{"formula": "beta-Ga2O3", "sg": "C2/m, No. 12", "case": "Mn at an interstitial site", "xc": "r2SCAN with HSE06 band edges", "remark": "a lower state may be missing; less sure for a partly filled d or f shell; an unsure finite-size correction; the host's gap may be too narrow", "charge-state transition level (+2/+4) referenced to the VBM [eV]": 1.88, "charge-state transition level (+2/+4) under the CBM [eV]": 2.32}
{"formula": "m-HfO2", "case": "pair made of Mg at the Hf position and N at the O position, in its lowest form at each charge", "xc": "r²SCAN", "remark": "not checked against measurements", "charge-state transition level (+1/+2) referenced to the VBM [eV]": 1.22, "rate of change with pressure of ET − EV for the (+2/+1) level [meV/GPa]": -8, "pressure dependence of the (+2/+1) level depth below EC, d(EC − ET)/dP [meV/GPa]": 14}